Q: What does DFT-PBEsol give for PbMgSeTe (space group #160)?
A: The density is 6.755 g/cm³, the mean distance to the nearest neighbour is 2.909 Å, the lattice constant a is 4.214 Å, the lattice constant c is 21.00 Å and the mean distance from the Mg site to its 6 nearest neighbours is 2.882 Å.

Task: estimate the DFT-r2SCAN result for CdO (cadmium(II) oxide) (space group #223).
Answer: density 5.254 g/cm³, mean distance to the nearest neighbour 2.208 Å, lattice constant a 6.245 Å and mean distance from the Cd site to its 4 nearest neighbours 2.208 Å
Measurements on CdO (halite, Fm-3m) find a density of 8.27 g/cm³ (calculated from molar volume).